HSE06 predicts that K2PdSeS in C2/m has a calculated direct band gap of 2.25 eV.